First-principles data

gaseous Si(OH)3(OMe)⁺, doublet, cation of: trihydroxy(methoxy)silane; ωB97X-D3(BJ); Si Hirshfeld charge: 0.68 e; charge on each hydroxyl ligand (Hirshfeld): -0.04 e; methoxy group Hirshfeld charge q(OMe): 0.46 e; Hirshfeld spin population ρ_spin(Si): 0.02; Hirshfeld spin population ρs of each hydroxo group: 0.03; Hirshfeld spin density on the methoxy group: 0.93
gaseous Si(CF3)F⁻, doublet, anion of: fluoro(trifluoromethyl)silicon; ωB97X-D3(BJ); Si Hirshfeld charge: -0.29 e; Hirshfeld partial charge of the trifluoromethyl (CF₃) ligand: -0.42 e; Hirshfeld charge of the lone F atom attached to the central Si atom: -0.29 e; Hirshfeld spin population ρ_spin(Si): 0.82; sum of Hirshfeld atomic spin populations over the trifluoromethyl ligand: 0.12; Hirshfeld spin population ρ_spin of the single-atom F substituent on the central Si: 0.06
gaseous Si(NH2)(NMe2)3⁺, doublet, cation of: aminotris(dimethylamino)silane; ωB97X-D3(BJ); Si Hirshfeld charge: 0.51 e; net charge on the amido ligand from Hirshfeld population analysis: -0.03 e; minimum Hirshfeld charge of any NMe2 ligand: 0.03 e; most positive Hirshfeld partial charge on a single N(CH3)2 ligand: 0.25 e; Hirshfeld spin population ρ_spin(Si): 0.01; Hirshfeld ρ_spin(NH2): 0.00
gaseous Si(OH)3, name: trihydroxosilicon; ωB97X-D3(BJ); Si Hirshfeld charge: 0.41 e; charge on each hydroxyl ligand (Hirshfeld): -0.14 e; Hirshfeld spin population ρ_spin(Si): 0.71; Hirshfeld spin population ρs of each hydroxo group: 0.10
gaseous SiMe3(OiPr)⁺, doublet, cation of: isopropoxytrimethylsilane; ωB97X-D3(BJ); Si Hirshfeld charge: 0.54 e; lowest Hirshfeld charge on a single methyl ligand: 0.06 e; q_max (Hirshfeld, single CH3 ligand): 0.28 e; Hirshfeld charge on the isopropoxide ligand: 0.07 e; Hirshfeld spin population ρ_spin(Si): 0.12; lowest net spin Nα − Nβ on one Me ligand (Hirshfeld partitioning): 0.05
gaseous SiF(OH), name: fluoro(hydroxo)silicon; ωB97X-D3(BJ); Si Hirshfeld charge: 0.36 e; F Hirshfeld charge: -0.23 e; Hirshfeld charge of the hydroxo ligand: -0.13 e
gaseous SiCl2(SH), name: dichloro(sulfanyl)silicon; ωB97X-D3(BJ); Si Hirshfeld charge: 0.25 e; partial charge per Cl atom (Hirshfeld): -0.10 e; net charge on the sulfhydryl group from Hirshfeld population analysis: -0.03 e; Hirshfeld spin population ρ_spin(Si): 0.64; Hirshfeld spin density on each chlorine atom: 0.10; Hirshfeld spin population on the sulfanyl ligand: 0.15
gaseous SiH2(PMe3), name: dihydrido(trimethylphosphine)silicon; ωB97X-D3(BJ); Si Hirshfeld charge: -0.15 e; Hirshfeld partial charge of each terminal H ligand at the Si center: -0.11 e; Hirshfeld charge on the trimethylphosphine ligand: 0.37 e
gaseous SiMe2(SH)⁺, singlet, cation of: dimethyl(sulfanyl)silicon; ωB97X-D3(BJ); Si Hirshfeld charge: 0.60 e; stockholder (Hirshfeld) charge on each methyl ligand: 0.10 e; net charge on the sulfhydryl group from Hirshfeld population analysis: 0.19 e
gaseous SiCl2Br, name: bromodichlorosilyl radical; ωB97X-D3(BJ); Si Hirshfeld charge: 0.27 e; partial charge per Cl atom (Hirshfeld): -0.10 e; Br Hirshfeld charge: -0.07 e; Hirshfeld spin population ρ_spin(Si): 0.65; Hirshfeld spin density on each chlorine atom: 0.11; Hirshfeld spin population ρ_spin(Br): 0.14
gaseous Si(OMe)(OEt)⁻, doublet, anion of: ethoxo(methoxo)silicon; ωB97X-D3(BJ) (remark: more diffuse functions might bind the anion more; the ion is at best metastable); Si Hirshfeld charge: -0.28 e; methoxy group Hirshfeld charge q(OMe): -0.35 e; Hirshfeld fragment charge of the ethoxido ligand: -0.36 e; Hirshfeld spin population ρ_spin(Si): 0.78; Hirshfeld spin density on the methoxy group: 0.10; Hirshfeld ρ_spin(OEt): 0.12
gaseous SiH3(OEt), name: ethoxysilane; ωB97X-D3(BJ); Si Hirshfeld charge: 0.38 e; least positive Hirshfeld partial charge on a single terminal hydrogen at the silicon center: -0.08 e; highest Hirshfeld (stockholder) charge on a single-atom hydrogen ligand of the silicon center: -0.07 e; Hirshfeld fragment charge of the ethoxido ligand: -0.15 e
gaseous Si(CF3)F⁺, doublet, cation of: fluoro(trifluoromethyl)silicon; ωB97X-D3(BJ); Si Hirshfeld charge: 0.80 e; Hirshfeld partial charge of the trifluoromethyl (CF₃) ligand: 0.30 e; Hirshfeld charge of the lone F atom attached to the central Si atom: -0.10 e; Hirshfeld spin population ρ_spin(Si): 0.43; sum of Hirshfeld atomic spin populations over the trifluoromethyl ligand: 0.53; Hirshfeld spin population ρ_spin of the single-atom F substituent on the central Si: 0.04
gaseous SiHEt3, name: triethylsilane; ωB97X-D3(BJ); Si Hirshfeld charge: 0.34 e; Hirshfeld charge of the lone H atom attached to the central Si atom: -0.10 e; Hirshfeld partial charge of each Et group: -0.08 e
gaseous SiF4(NH3)⁺, doublet, in loosely held pieces, cation of: amminetetrafluorosilicon; ωB97X-D3(BJ); Si Hirshfeld charge: 0.73 e; partial charge per F atom (Hirshfeld): -0.15 e; Hirshfeld spin population ρ_spin(Si): 0.00; Hirshfeld spin density on each fluorine atom: 0.00
gaseous Si(NEtMe)(OMe)3⁺, doublet, cation of: (ethylmethylamino)trimethoxysilane; ωB97X-D3(BJ); Si Hirshfeld charge: 0.59 e; net charge on the NEtMe moiety from Hirshfeld population analysis: 0.57 e; Hirshfeld charge summed over the atoms of a single methoxo ligand: -0.05 e; Hirshfeld spin population ρ_spin(Si): 0.03; sum of Hirshfeld atomic spin populations over the ethylmethylamido ligand: 0.93; integrated Hirshfeld spin density on each methoxo ligand: 0